| Crystal | Space group | System | Theory | Remark | Change in the rigid work of separation per Ti atom (from the pure crystal's) [eV] | Peak traction (in rigid separation, estimated at r2SCAN's peak opening) [GPa] | Relative change in the peak traction (from the pure crystal's, estimated at r2SCAN's peak opening) [%] |
|---|---|---|---|---|---|---|---|
| cubic Al | No. 225 | (111) cleavage through a layer of substitutional Ti on Al sites, Γ_Ti = 3.63 nm⁻² (1 per 4 primitive 2D cells), cell charge q = 0, cleaved between atomic planes spaced by 2.30 Å | r2SCAN+rVV10 on r2SCAN geometries | not checked against measurements | 0.43 | 15.6 | 11.7 |
| hexagonal Ru | No. 194 | (0001) cleavage through a layer of substitutional Ti on Ru sites, Γ_Ti = 3.95 nm⁻² (1 per 4 primitive 2D cells), cell charge q = 0, cleaved between atomic planes spaced by 2.13 Å | r2SCAN+rVV10 on r2SCAN geometries | not checked against measurements | -0.26 | 40.1 | -4.6 |